We ran GGA-PBEsol on Mg3CdO4 (P3m1) and found that its hole mass (harmonic mean over directions) is 1.126 m_e, its shear modulus (Hill average) is 35.24 GPa, its Young's modulus (Hill average) is 95.74 GPa, its elastic constant C11 is 158.6 GPa and its elastic constant C12 is 90.73 GPa.

We ran DFT-LDA on Sr3Sc2Ag2O5Se2 (I4/mmm) and found that its hole mass (harmonic mean over directions) is 0.681 m_e.